Calculated properties

formula; system; method; remark; result
Ni(CH2CHCH2)2/Si2Cl6/H2 thermal ALD of NiSi (dosed in that order) on Ni/Si-terminated NiSi(111); doses: 10 Pa for 2 s then 100 Pa for 10 s then 100 Pa for 10 s, with 5 s purges; a mean-field microkinetic model on optB88-vdW//rev-vdW-DF2 (worse than guessing on published processes); "this model missed its lab check; growth from the precursor alone may be false; the model has no sink for the precursor's carbon, so any that stays limits growth; no growth of NiSi, with solid C favoured; that may be false, as this functional puts deposition too far uphill; not yet steady"; net Ni growth per cycle (200 °C) 0.018 atoms/nm²
thermal atomic layer deposition of NiSi2 on the Si-terminated NiSi2(111) surface from Ni(EtCp)2 followed by Si3H8; doses: 10 Pa for 2 s then 100 Pa for 10 s, with 5 s purges; a mean-field microkinetic model on optB88-vdW//rev-vdW-DF2 (worse than guessing on published processes); "this model missed its lab check; growth from the precursor alone may be false; the model has no sink for the precursor's carbon, so any that stays limits growth; saturation is unsure, as dense layers rebuild the surface; self-limited growth, off the film's composition"; "net Ni growth per cycle (100 °C) 1.2 atoms/nm²; net Si growth per cycle (100 °C) 1.5 atoms/nm²"
thermal ALD of NiAl on Al/Ni-terminated NiAl(110) from Ni(acac)2, then AlH(CH3)2; doses: 10 Pa for 2 s then 100 Pa for 10 s, with 5 s purges, acac: acetylacetonate; a mean-field microkinetic model on rev-vdW-DF2 (worse than guessing on published processes); "this model missed its lab check; the model has no sink for the precursor's carbon, so any that stays limits growth; saturation is unsure, as dense layers rebuild the surface; the cycles deposit an excess of the co-reactant's metal, off the film's composition, with solid C favoured; the co-reactant alone keeps depositing its own metal; not yet steady"; net Ni growth per cycle (400 °C) 0.22 atoms/nm²
three-step CpNi(allyl)/HI/H2 thermal ALD process for Ni on a Ni(111) surface; doses: 10 Pa for 2 s then 100 Pa for 10 s then 100 Pa for 10 s, with 5 s purges; a mean-field microkinetic model on optB88-vdW//rev-vdW-DF2 (worse than guessing on published processes); "this model missed its lab check; the model has no sink for the precursor's carbon, so any that stays limits growth; self-limited growth, with solid C favoured"; net Ni growth per cycle (200 °C) 0.29 atoms/nm²